r²SCAN+D3(BJ) predicts that tetragonal CsKRb$_2$Mg$_4$Sb$_4$ [I4mm] has a conduction-band effective mass of 0.30 m0.

OFR2 gives tetragonal Mo-Ir-Pt compound Mo$_3$IrPt$_2$ [P4/mmm] a ΔH$_f$ of -0.30 eV per atom.

DFT (r2SCAN) gives tetragonal In$_2$GaAlAs$_4$ (indium gallium aluminum arsenide) [P$\bar{4}$m2] a theoretical E$_g$ of 0.73 eV.

DFT (PBEsol) gives tetragonal Ni-Pd-Al compound NiPd$_4$Al$_5$ [P4/mmm] (remark: without LO-TO splitting) a highest-frequency Γ mode without LO–TO splitting of 365 cm⁻¹.